diamond cubic Si (Fd-3m), Zn on Si's site next to Zn on Si's site, charge -1, spin 1/2, about C2h symmetry, nucleus: Si with 1 Zn at 2.33 Å and 3 Si at 2.33 to 2.36 Å, 4.02 Å from the atom with the most spin, mean of 2 alike | DD-PBE0 on HSE06 geometries (remark: probably depends on the cell's size) | ∫(ρ↑ − ρ↓) dV over the atom's Voronoi cell: 0.002 electrons
hydroxylated anatase TiO$_{2}$ (001) slab, 4.7 terminal OH per nm², 0.8 OH per nm² replaced by F, surface area of 1.28 nm² per cell | HSE06//r2SCAN+rVV10 | highest occupied energy level of the slab with respect to vacuum: -9.10 eV | vacuum-aligned CBM energy of the slab: -5.12 eV
a single Ru adatom on Cu(110) under 3% of biaxial compression | RPBE (remark: the same calculation in r2SCAN+rVV10 missed its lab check on metal adatoms; the adatom is metastable, as it's lower once it enters or rearranges the surface) | adsorption energy referenced to the isolated gas-phase atom (negative if bound): -3.725 eV
the gas-phase reaction InH2Et → InHEt + H | a collision-limit estimate on ωB97M(2)//PBE0-D3(BJ) (remark: not checked against measurements) | upper-limit estimate of log10(k$_{∞}$ / s⁻¹) at T = 200 °C: -16.3 | upper-limit estimate of log10(k$_{∞}$ / s⁻¹) at T = 300 °C: -10.6 | upper-limit estimate of log10(k$_{∞}$ / s⁻¹) at T = 400 °C: -6.5